Computed values

Crystal; Case; Functional; Remark; Result
Al vacancy with added H near the amorphous Al₂O₃/amorphous InGaZnO₄ interface; 1.8 Å from interface 1 on the amorphous Al₂O₃ side; HSE; "one site in one model; a metastable level; the passivant doesn't stay bonded at the defect; its depth differs with its charge; this method missed its lab check"; thermodynamic charge-state transition energy (0/-1) measured from the valence band top of amorphous InGaZnO₄ 1.69 eV
an O vacancy near the interface of amorphous SiO2 on amorphous InGaZnO4 (model 2); 0.5 Å into the amorphous InGaZnO4 from interface 2; TASK; "one site in one model; a metastable level in HSE06; the glass itself may hold the carrier; the defect moves or rebonds away from this site; the same calculation in HSE06 missed its lab check"; thermodynamic charge-state transition energy (+1/0) measured from the valence band top of amorphous InGaZnO₄ 0.13 eV